Simulation summary

crystal & symmetry & theory & electron effective mass m* [m_e] & measured \\
\hline
potassium tantalate & R$\bar{3}$, no. 148 & PW91 & 2.80 & KTaO3 (phase not stated): electron mass 0.8 m_e (n-type, slightly oxygen-deficient, from transport, transport measurements) \\